DFT results

1. Y3AgGa2 (P-3m1): r²SCAN 450 nm reflectance 55 %, 550 nm reflectance 53 %, 633 nm reflectance 54 %, 650 nm reflectance 54 %
2. Ca2MgGa2 (C2/m): r²SCAN 450 nm reflectance 49 %, 550 nm reflectance 61 %, 633 nm reflectance 62 %, 650 nm reflectance 62 %